Computed values

tetragonal Cu₂GaBSe₄ (I4̄, No. 82) by r²SCAN => in-plane strain for the best match to the Ge(001) substrate without symmetry breaking 4.4 %, smallest commensurate supercell area on Ge(001) with at most 2% strain 145 Å², misfit strain for the best simple symmetry-preserving match to Ge(001) 4.4 %, lattice mismatch strain with Ge(001) at the best simple match 4.4 %
orthorhombic Ag₂SO₄(111)/tetragonal ZrSiO₄(110) by r²SCAN+rVV10 => work of separation 0.901 J/m², shortest nearest-neighbor distance across the interface 2.14 Å, interface dipole -1.42 eV
trigonal Sb₂Te(0001)/orthorhombic BiF₃(100) by r²SCAN+rVV10 (remark: this method failed a lab check: work of separation) => work of separation 0.338 J/m²
F-43m GaP(110) on Fm-3m RaF2(110), fit 3 by r²SCAN+rVV10 with HSE06 band edges => valence band offset of the film with respect to the substrate 2.43 eV, conduction band offset of the film with respect to the substrate -3.16 eV
cubic NaF(100)/HfO₂(100) [Pca2₁] heterojunction by r²SCAN+rVV10 with HSE06 band edges => valence band offset of the film with respect to the substrate -2.19 eV, conduction band offset of the film with respect to the substrate 0.603 eV
tetragonal Sn(110)/orthorhombic HfSi(110), lattice match 4 by r²SCAN+rVV10 => work of separation 1.78 J/m², shortest nearest-neighbor distance across the interface 2.70 Å, contact potential difference Φ(film) − Φ(substrate) 0.686 eV
CoIn3 (P42/mnm) by r²SCAN => net magnetic moment μ 0.00 μ_B/atom
Fm-3m LaP(100) on F-43m TiPtGe(110), fit 2 by r²SCAN+rVV10 => work of separation 1.80 J/m², shortest nearest-neighbor distance across the interface 2.48 Å, interface dipole -0.647 eV